* parallel bilayer of H-WTe2 on ZrS2 in AbC CaC stacking, stacking listed bottom to top, anions in uppercase, layers strained to a common in-plane lattice constant: HSE06-D3(BJ) on r2SCAN+rVV10 geometries (remark: not checked against measurements; rough, as the gap is nearly or fully closed; sensitive to the layer spacing, which this method didn't relax) energy relative to AbC AbA stacking 147.48 meV per unit cell
* parallel bilayer of H-WTe2 on HfS2 midway between AbC AbA and AbC BcB stacking, stacking listed bottom to top, anions in uppercase, layers strained to a common in-plane lattice constant: LDA (remark: not checked against measurements; rough, as the gap is nearly or fully closed) energy relative to AbC AbA stacking 26.96 meV per unit cell, vertical distance between the nearest atomic planes of adjacent layers 3.178 Å, electrostatic potential jump from the vacuum below to the vacuum above 507.6 mV